| compound | symmetry | system | method | remark | zero-phonon line for electron capture in charge state +3 [eV] | relaxation energy for electron capture in charge state +3 [eV] | mean phonon energy of the q → q − 1 electron-capture transition with q = +3 [meV] | Huang–Rhys factor S (lower bound, electron capture, q = +3) | configuration-coordinate crossing-point barrier for electron capture by the +3 charge state [eV] | free-to-bound emission peak (radiative electron capture, initial q = +3) [eV] |
|---|---|---|---|---|---|---|---|---|---|---|
| HfSiO4 | I41/amd | interstitial Ti | DFT-HSE06 | a lower state may be missing; this method missed its lab check on levels | 3.85 | 1.02 | 81 | 12.7 | 1.95 | 2.82 |